Computed values

RhNi4Cu4 in I4/mmm, (001) surface, 7.0 Å film by DFT (r2SCAN) (remark: doubtful) → work function φ 4.7 eV
CsMo3Te3(0001) surface in P63/m, 11.4 Å film by DFT (r2SCAN) → work function φ 4.2 eV
Co5Ni2, (001) slab, about 11 Å thick ({210} on the underlying cubic axes), with Ru for the outermost Co by DFT-PBEsol → work function φ 4.4 eV
ZrPtZn2(110) surface in F-43m, 4.5 Å film by DFT (r2SCAN) → work function φ 4.1 eV
CsMo3S3(0001) surface in P63/m, 6.6 Å film by DFT (r2SCAN) → work function φ 3.9 eV
Ru3Ir2NiAl2(110) surface in P4/mmm, 3.9 Å film by optB88-vdW → work function φ 4.8 eV
ordered Mg0.2Zn0.8Rh(110) surface in P4/mmm, 6.4 Å film by HISS → work function φ 4.8 eV
Hf2S in P63/mmc, (10-11) surface, 8.4 Å film by DFT (r2SCAN) → work function φ 4.1 eV